Calculated properties

Formula & System & Functional & Remark & Harmonic wavenumber [cm-1] \\
\hline
α-cristobalite SiO2(101) with 4.9 single silanols per nm² & gain peak (mostly the S-H stretch of weakly hydrogen-bonded SH bonded to Mo) in the infrared difference spectrum (after less before, reacting groups only, field normal to the surface, 20 cm-1 line width) of the step O-MoOCl3* + H2S → O-MoOCl2(SH)* + HCl (earlier: MoOCl4 binds at O-H and loses Cl as HCl), 1.6 nm² cell & r2SCAN+rVV10 & such values missed their lab check in r2SCAN+rVV10; the product may have lower forms & 2625 \\